First-principles data

Calculations on an interstitial Pt atom in α-alumina (charge +1, spin 1/2, about C1 symmetry, nucleus: O with 4 Al at 1.91 to 2.03 Å and 1 Pt at 2.31 Å, 2.31 Å from the atom with the most spin) with HSE yield an isotropic ¹⁷O hyperfine coupling a of -60.9 MHz, an axial ¹⁷O hyperfine coupling b (A∥ = a + 2b) of -13.9 MHz, a quadrupole coupling eQVzz/h of ¹⁷O of 1.59 MHz, a field-gradient asymmetry η of 0.14, a net spin on the atom (in its Voronoi cell) of 0.084 electrons and a net s spin on the atom (in its PAW sphere) of 0.007 electrons.